| Compound | Symmetry | Theory | Bulk modulus K [GPa] | measured |
|---|---|---|---|---|
| LiH | Fm-3m | DFT-r2SCAN | 35 | bulk modulus 34.8 GPa (polycrystal, 298 K, isothermal, 7Li isotope, Born-Mayer fit, static compression) |
| CaAg6Si2 | P4/mmm, no. 123 | DFT-HSE06 | 82 | - |
| Nb8In | I4/mmm | DFT-PBEsol | 171 | - |
| AgCu2ZrSe4 | I-42m, no. 121 | SevenNet-l3i5 (machine-learned potential) | 52 | - |
| AgReO4 | I41cd | DFT-r2SCAN | 30 | AgReO4 (I41/a): bulk modulus 31 GPa |
| SrHg4Ge3 | P4/mmm, no. 123 | DFT-r2SCAN | 52 | - |
| GaB4N3P2 | R3m | PET-MAD-S 1.6 (machine-learned potential) | 219 | - |
| PdTe6Br2 | P-1 | rev-vdW-DF2 | 30 | - |
| Al | Pm-3n, no. 223 | PET-MAD-S 1.6 (machine-learned potential) | 79 | Al (Fm-3m): bulk modulus 75 GPa (293 K) |
| AlPO2Se2 | P1 | MACE-MPA-0 (machine-learned potential) | 22 | - |
| HfNbSe2Te2 | Cm, no. 8 | r²SCAN+D3(BJ) | 33 | - |
| Cd2PbO4 | Pbam, no. 55 | SevenNet-l3i5 (machine-learned potential) | 109 | - |